First-principles data

NaAgF₂ (No. 194)
functional: r2SCAN+D4
remark: without LO-TO splitting
top optical phonon: 405 cm-1